## the gas-phase dissociative electron attachment e⁻ + SiCl(NMe2) → Si(NMe2)⁻ + Cl
CCSD(T)//ωB97X-D3(BJ) results
remark: not checked against measurements; a ground state's spin is unsure
thermochemical threshold at 0 K: 4.33 eV